| formula | case | functional | remark | log₁₀ of the reaction probability per gas-surface collision at 300 °C, without blocking by the layer |
|---|---|---|---|---|
| the reaction C2H4* → CH2CH* + H* on Mo(110) precovered with 8.0 O per nm² | 1.12 nm² cell | harmonic transition-state theory on rev-vdW-DF2 | this method missed its lab check on clean surfaces' barriers; the layer rearranges into a higher form than its reference, and a lower one may exist; any barrier to entering the layer is left out | 0.0 |